With r2SCAN+D3(BJ), we obtain for C6HCl2N3O6 (space group C2, no. 5) (at 1.5 GPa) (remark: doubtful) a CBM effective mass of 4.63 m_0.

Calculations on CrGaB2O6 (space group R-3, no. 148) with WC (remark: doubtful) yield a CBM effective mass of 3.90 m_0.

Calculations on K2SnF6 (space group Fm-3m) (on the lattice of Tl2SnF6) with r²SCAN yield a CBM effective mass of 0.71 m_0.

With r2SCAN+rVV10, we obtain for GeBi2Te4 (space group R-3m, no. 166) (+2% biaxial strain in the (10-10) plane, other dimensions held) a CBM effective mass of 0.13 m_0.

Calculations on C8H20Cu2I2N4S4 (space group P-1) with r2SCAN+D3(BJ) (remark: doubtful) yield a CBM effective mass of 9.02 m_0.

Calculations on Rb2CaF2I2 (space group I4/mmm) with OFR2 yield a CBM effective mass of 0.36 m_0.

Calculations on CdCoC4N4Se4 (space group I-4, no. 82) with GGA-PBEsol yield a CBM effective mass of 2.19 m_0.

Calculations on PbTi2SnO6 (space group Amm2) with HSE (remark: doubtful) yield a CBM effective mass of 1.27 m_0.

Calculations on TlCdCrF6 (space group P312, no. 149) with vdW-DF2 yield a CBM effective mass of 1.68 m_0.

With GGA-PBEsol, we obtain for Mg2Cd5Te7 (space group R3m, no. 160) (+1.5% biaxial strain in the (0001) plane) a CBM effective mass of 0.08 m_0.

With LDA, we obtain for C20H16 (space group P-1) (remark: doubtful) a CBM effective mass of 4.99 m_0.

With r2SCAN+D3(BJ), we obtain for ordered In0.75Ga0.25S (space group Cm, no. 8) (+1% biaxial strain in the (100) plane) a CBM effective mass of 0.18 m_0.